a Ga vacancy near the interface of Al2O3 on GaN(0001) (3.4 Å into the GaN from interface 1, the Ga face, (0001), of GaN against Al2O3, at a site bonded to 4 N) was studied in DFT-HSE06 (remark: one site in one model; the defect moves or rebonds away from this site), where its net spin moment, q = +2 equals 1 μB, its R_min(N-N) across the vacancy (charge +2) equals 1.45 Å and its largest Hirshfeld-projected spin on any one atom, an N atom, charge state +2 equals 0.61 μB. interstitially incorporated H close to where the HfO₂/SiO₂ stack meets a strained Si₀.₇₅Ge₀.₂₅(001) layer pseudomorphic to Si (0.4 Å into the Si0.75Ge0.25 from interface 4, the lower (001) face of Si0.75Ge0.25 against SiO2, bonded to 2 Si at charge +1, bonded to 1 Si at charge -1) was studied in DFT-HSE06 (remark: one site in one model), where its net spin moment, q = +1 equals 0.00 μB, its d_min of the H atom (bond to Si, q = +1) equals 1.607 Å and its IAO partial charge on H (charge state +1) equals -0.15 e. Within DFT-HSE06, intralayer Ti interstitial in free-standing monolayer 2H-MoSe₂ (remark: the same atoms are lower as another defect; such sites, shapes and spins missed their lab check) is found to have an overall spin moment when the charge is +1 of 1 μB, a shortest Ti–Se interatomic distance at charge +1 of 2.36 Å, a Bader charge of the Ti atom in charge state +1 of 1.43 e, an overall spin moment when the charge is 0 of 0.0 μB, a shortest Ti–Mo interatomic distance at charge 0 of 2.35 Å and a Bader charge of the Ti atom in charge state 0 of 1.33 e. a Si dangling bond (backed by three N) with added OH near the interface of Si3N4 on the polar faces of GaN (1.0 Å into the amorphous Si3N4 from interface 2, the N face, (000-1), of GaN against Si3N4) was studied in DFT-HSE06 (remark: one site in one model), where its net spin moment, q = 0 equals 0.00 μB. Within DFT-HSE06, a near-interface V_N in a pseudomorphic Al₀.₂₅Ga₀.₇₅N/GaN(0001) heterostructure (1.6 Å into the Al0.25Ga0.75N from interface 2, the N face, (000-1), of GaN against Al0.25Ga0.75N, at a site bonded to 1 Al + 3 Ga) (remark: one site in one model) is found to have a net spin moment, q = +1 of 0.00 μB and a R_min(Ga-Ga) across the vacancy (charge +1) of 3.16 Å. Within DFT-HSE06, an adatom of Y on free-standing monolayer h-BN (remark: such sites, shapes and spins missed their lab check) is found to have an overall spin moment when the charge is +2 of 1 μB, a shortest Y–N interatomic distance at charge +2 of 2.46 Å, a Bader charge of the Y atom in charge state +2 of 1.63 e, an overall spin moment when the charge is +1 of 2 μB, a shortest Y–N interatomic distance at charge +1 of 2.60 Å and a Bader charge of the Y atom in charge state +1 of 0.99 e. free-standing single layer of 2H-MoTe₂ with one Te atom removed was studied in DFT-HSE06 (remark: such sites, shapes and spins missed their lab check), where its overall spin moment when the charge is +1 equals 1 μB, its overall spin moment when the charge is 0 equals 0.0 μB and its overall spin moment when the charge is -2 equals 2 μB. an O vacancy near the interface of SiO2 on Si3N4 (4.1 Å into the amorphous SiO2 from interface 2, at a site bonded to 2 Si) was studied in DFT-HSE06 (remark: one site in one model), where its net spin moment, q = 0 equals 0.00 μB and its R_min(Si-Si) across the vacancy (charge 0) equals 2.74 Å. Within DFT-HSE06, Mg on Zn's site with added H near the interface of amorphous Al2O3 on amorphous InGaZn4O7 (2.4 Å into the amorphous InGaZn4O7 from interface 1) (remark: one site in one model) is found to have a net spin moment, q = +1 of 0.00 μB. Fe on W's site beside an adatom of H in free-standing monolayer 2H-WSe2 was studied in DFT-HSE06 (remark: the same atoms are lower as another defect; the spin is unsure; such sites, shapes and spins missed their lab check), where its overall spin moment when the charge is 0 equals 3 μB. V_O defect in the interface region of a-Al₂O₃ on a-SiO₂ (4.4 Å into the amorphous Al2O3 from interface 1, at a site bonded to 3 Al) was studied in DFT-HSE06 (remark: one site in one model), where its net spin moment, q = -1 equals 1 μB, its R_min(Al-Al) across the vacancy (charge -1) equals 2.56 Å and its largest Hirshfeld-projected spin on any one atom, an Al atom, charge state -1 equals 0.22 μB. Within DFT-HSE06, Si_db + H (site back-bonded to three Si) near the interface of a SiO₂ film on a Si(001) substrate (0.8 Å into the Si from interface 2) (remark: one site in one model) is found to have a net spin moment, q = 0 of 0.00 μB. Within DFT-HSE06, Zr on Hf's site in free-standing monolayer 1T-HfS2 (remark: such sites, shapes and spins missed their lab check) is found to have an overall spin moment when the charge is +2 of 0.0 μB, a shortest Zr–S interatomic distance at charge +2 of 2.47 Å, a Bader charge of the Zr atom in charge state +2 of 2.19 e, an overall spin moment when the charge is 0 of 0.0 μB, a shortest Zr–S interatomic distance at charge 0 of 2.56 Å and a Bader charge of the Zr atom in charge state 0 of 2.24 e. an O vacancy near the interface of SiO₂ deposited on the polar faces of GaN (0.7 Å into the amorphous SiO2 from interface 1, the Ga face, (0001), of GaN against SiO2, at a site bonded to 2 Ga + 1 Si) was studied in DFT-HSE06 (remark: one site in one model), where its net spin moment, q = +2 equals 0.00 μB and its R_min(Ga-Ga) across the vacancy (charge +2) equals 3.26 Å. Within DFT-HSE06, interstitial H near the a-HfO₂/a-In₂O₃ interface (2.1 Å into the amorphous In2O3 from interface 2, bonded to 1 O at charge +1, bonded to 1 In at charge -1) (remark: one site in one model; its depth differs with its charge) is found to have a net spin moment, q = -1 of 0.00 μB, a d_min of the H atom (bond to In, q = -1) of 1.729 Å and an IAO partial charge on H (charge state -1) of -0.15 e. Within DFT-HSE06, an O vacancy near the interface of monoclinic ZrO2(001) on amorphous SiO2 (4.9 Å into the amorphous SiO2 from interface 1, at a site bonded to 2 Si) (remark: one site in one model) is found to have a net spin moment, q = 0 of 0.00 μB and a R_min(Si-Si) across the vacancy (charge 0) of 2.50 Å. Within DFT-HSE06, interstitial H near the Si(001)/Si₄O₅N₂ interface (0.9 Å into the Si from interface 2, bonded to 1 N at charge +1, bonded to 1 Si at charge -1) (remark: one site in one model) is found to have a net spin moment, q = 0 of 1 μB, a d_min of the H atom (bond to Si, q = 0) of 1.537 Å, an IAO partial charge on H (charge state 0) of -0.17 e and a largest Hirshfeld-projected spin on any one atom, an Si atom, charge state 0 of 0.36 μB. Within DFT-HSE06, an As dangling bond (backed by one As, one Ga and one In) with added H near the interface of Al2O3 on As-terminated In0.5Ga0.5As(001) (0.9 Å into the In0.5Ga0.5As from interface 1, the upper As-terminated (001) face of In0.5Ga0.5As against Al2O3) (remark: one site in one model) is found to have a net spin moment, q = 0 of 0.00 μB. Within DFT-HSE06, a V_O–H complex near the a-Al₂O₃/bixbyite In₂O₃(001) interface (4.7 Å into the bixbyite In2O3 from interface 1) (remark: one site in one model; the passivant doesn't stay bonded at the defect) is found to have a net spin moment, q = +2 of 1 μB, a d_min of the H atom (bond to O, q = +2) of 0.985 Å, an IAO partial charge on H (charge state +2) of 0.37 e and a largest Hirshfeld-projected spin on any one atom, an In atom, charge state +2 of 0.16 μB. Within DFT-HSE06, interstitial O near the interface of amorphous Al2O3 on amorphous InGaZnO4 (2.3 Å into the amorphous Al2O3 from interface 1, bonded to 1 Al + 1 In + 1 O at charge +1, bonded to 2 Al + 1 In at charge -2) (remark: one site in one model) is found to have a net spin moment, q = +1 of 1 μB, an O–O bond length, the shortest bond of the O atom, in charge state +1 of 1.304 Å, an IAO partial charge on O (charge state +1) of -0.22 e and a largest Hirshfeld-projected spin on any one atom, an O atom, charge state +1 of 0.53 μB. substitutional B on the S site in freestanding 1T-SnS₂ monolayer was studied in DFT-HSE06 (remark: the same atoms are lower as another defect; such sites, shapes and spins missed their lab check), where its overall spin moment when the charge is +2 equals 1 μB, its shortest B–S interatomic distance at charge +2 equals 1.83 Å, its Bader charge of the B atom in charge state +2 equals 0.17 e, its overall spin moment when the charge is +1 equals 0.0 μB, its shortest B–S interatomic distance at charge +1 equals 1.88 Å and its Bader charge of the B atom in charge state +1 equals 0.12 e. oxygen-vacancy–hydrogen complex near the amorphous SiO₂/amorphous InGaZnO₄ interface (model no. 2) (1.3 Å into the amorphous InGaZnO4 from interface 2) was studied in DFT-HSE06 (remark: one site in one model; the passivant doesn't stay bonded at the defect; its depth differs with its charge), where its net spin moment, q = +3 equals 0.00 μB, its d_min of the H atom (bond to O, q = +3) equals 0.993 Å and its IAO partial charge on H (charge state +3) equals 0.37 e. Within DFT-HSE06, a Si dangling bond (backed by three O) with added NH2 near the interface of SiO2 on the polar faces of 4H-SiC (4.6 Å into the amorphous SiO2 from interface 1, the Si face, (0001), of 4H-SiC against SiO2) (remark: one site in one model) is found to have a net spin moment, q = 0 of 0.00 μB. a free-standing graphene sheet with a six-atom vacancy (one ring), N substituted at its 6 edge sites and one O₂ molecule on top (dissociated and chemisorbed) was studied in r2SCAN+rVV10 (remark: one such state, which may not be the lowest), where its net spin magnetisation equals 0.00 μB.